DFT results

At the PBE level, a sheet of Cl1 Co1 I1 shows a density of states N(E) averaged over approximately EF ± 0.2 eV of 1.308 states/eV per atom, a spin polarization near the Fermi level of -59.32 % and a maximum local spin moment of 2.151 Bohr magnetons.
At the PBE level, TaRu (P4/mmm) shows a density of states N(E) averaged over approximately EF ± 0.2 eV of 0.990 states/eV per atom and an average band velocity magnitude at EF of 4.960 10⁵ m/s.
At the WC level, L12 MgAg3 (+1% biaxial strain in the (001) plane) shows a density of states N(E) averaged over approximately EF ± 0.2 eV of 0.287 states/eV per atom and an average band velocity magnitude at EF of 12.36 10⁵ m/s.
According to r2SCAN, Ge1 Ni1 Pd1 Si1 (Pm) (+2.4% uniaxial strain along [100], other dimensions held) has a density of states N(E) averaged over approximately EF ± 0.2 eV of 0.297 states/eV per atom.